Simulation summary

1. Ca2Rh3Sb (R-3m, rhombohedral): PBEsol second-order elastic constant C33 229.7 GPa, second-order elastic constant C44 41.35 GPa, direction-averaged Drude plasma frequency 3.315 eV, intraband plasma frequency ω_p (E ∥ ab) 2.937 eV, Drude plasma energy ħω_p along the c axis 3.965 eV, ρ × λ (directional average) 19.01 10⁻¹⁶ Ω m²
2. AgLa2 (P4/mmm): PBEsol second-order elastic constant C33 43.53 GPa, second-order elastic constant C44 27.19 GPa, direction-averaged Drude plasma frequency 3.832 eV, intraband plasma frequency ω_p (E ∥ ab) 4.167 eV, Drude plasma energy ħω_p along the c axis 3.053 eV, ρ × λ (directional average) 12.38 10⁻¹⁶ Ω m²
3. Zr2PdAs3 (P-4m2): PBEsol second-order elastic constant C33 195.6 GPa, second-order elastic constant C44 25.65 GPa, ν_H 0.353, polycrystalline longitudinal sound velocity 4.966 km s⁻¹, S-wave velocity of the polycrystalline material 2.366 km s⁻¹, θ_D from elastic constants 300.7 K
4. ordered BeMgS0.5Te1.5 (P-4m2, tetragonal): PBEsol second-order elastic constant C33 83.42 GPa, second-order elastic constant C44 14.43 GPa, ν_H 0.345, polycrystalline longitudinal sound velocity 4.311 km s⁻¹, S-wave velocity of the polycrystalline material 2.095 km s⁻¹, θ_D from elastic constants 240.3 K
5. O3SiTl (P-31m, trigonal): PBEsol second-order elastic constant C33 137.5 GPa, second-order elastic constant C44 27.05 GPa, ν_H 0.332, polycrystalline longitudinal sound velocity 4.787 km s⁻¹, S-wave velocity of the polycrystalline material 2.399 km s⁻¹, θ_D from elastic constants 327.5 K
6. GaVO4 (I-4): PBEsol second-order elastic constant C33 36.14 GPa, second-order elastic constant C44 3.62 GPa, polycrystalline longitudinal sound velocity 2.829 km s⁻¹, S-wave velocity of the polycrystalline material 1.838 km s⁻¹, θ_D from elastic constants 219.7 K
7. BaP2Ti2 (I4/mmm, tetragonal): PBEsol second-order elastic constant C33 100.2 GPa, second-order elastic constant C44 45.13 GPa, direction-averaged Drude plasma frequency 3.553 eV, intraband plasma frequency ω_p (E ∥ ab) 3.706 eV, Drude plasma energy ħω_p along the c axis 3.225 eV, ρ × λ (directional average) 13.51 10⁻¹⁶ Ω m²
8. ordered CdCuSi0.5Ge0.5 (P-6m2, hexagonal): HSE06 second-order elastic constant C33 91.69 GPa, second-order elastic constant C44 10.78 GPa, ν_H 0.365
9. LaIr2Zn2B (P4/mmm): PBEsol second-order elastic constant C33 256.9 GPa, second-order elastic constant C44 72.90 GPa, direction-averaged Drude plasma frequency 2.753 eV, intraband plasma frequency ω_p (E ∥ ab) 2.611 eV, Drude plasma energy ħω_p along the c axis 3.016 eV, ρ × λ (directional average) 33.16 10⁻¹⁶ Ω m²
10. Br6NaRh (R-3, rhombohedral): PBEsol second-order elastic constant C33 42.39 GPa, second-order elastic constant C44 5.82 GPa, ν_H 0.361, polycrystalline longitudinal sound velocity 2.522 km s⁻¹, S-wave velocity of the polycrystalline material 1.177 km s⁻¹, θ_D from elastic constants 132.6 K
11. C6Sr (R-3m, rhombohedral): HSEsol second-order elastic constant C33 116.2 GPa, second-order elastic constant C44 20.34 GPa, ν_H 0.233
12. CoTe4Zn3 (P-42m, tetragonal): r²SCAN second-order elastic constant C33 70.16 GPa, second-order elastic constant C44 32.18 GPa, maximum phonon frequency at Γ (simulation cell) 214.2 1/cm, highest spin magnetic moment among all atomic sites 2.360 μ_B, ν_H 0.291, polycrystalline longitudinal sound velocity 3.811 km s⁻¹